{"compound": "HfO2", "space_group": "Pca21", "system": "F on O's site next to Ti on Hf's site, charge +2, spin 1/2, on the O site with 3 Hf at a mean 2.10 Å, about C1 symmetry, nucleus: O with 1 Ti at 2.10 Å, 2 Hf at 2.16 to 2.33 Å and 1 O at 2.23 Å, with the most spin", "method": "DD-PBE0 on HSE06 geometries", "remark": "the electron may be partly the host's own", "¹⁷O Fermi contact term [MHz]": -58.0, "electron–nuclear dipolar coupling constant T for ¹⁷O (A∥ = A_iso + 2T) [MHz]": -91.6, "¹⁷O quadrupolar coupling constant CQ [MHz]": -8.41, "integrated spin magnetization in the atom's Voronoi volume [electrons]": 0.583}
{"compound": "alpha-Al2O3", "space_group": "R-3c", "system": "Rh on Al's site, charge +1, spin 1/2, about C1 symmetry, nucleus: O with 3 Al at 1.86 to 2.00 Å and 1 Rh at 1.95 Å, 1.95 Å from the atom with the most spin", "method": "PBEsol on HSE06 geometries", "¹⁷O Fermi contact term [MHz]": -4.04, "electron–nuclear dipolar coupling constant T for ¹⁷O (A∥ = A_iso + 2T) [MHz]": -10.9, "¹⁷O quadrupolar coupling constant CQ [MHz]": -4.49, "integrated spin magnetization in the atom's Voronoi volume [electrons]": 0.063}
{"compound": "monoclinic ZrO₂", "system": "Al–F defect pair (Al_Zr–Fᵢ), charge -1, spin 1/2, about C1 symmetry, nucleus: O with 1 O at 2.07 Å and 3 Zr at 2.09 to 2.18 Å, 2.07 Å from the atom with the most spin", "method": "DD-PBE0 on HSE06 geometries", "remark": "this charge is never the stable one", "¹⁷O Fermi contact term [MHz]": -50.0, "electron–nuclear dipolar coupling constant T for ¹⁷O (A∥ = A_iso + 2T) [MHz]": -59.7, "¹⁷O quadrupolar coupling constant CQ [MHz]": -4.00, "integrated spin magnetization in the atom's Voronoi volume [electrons]": 0.357}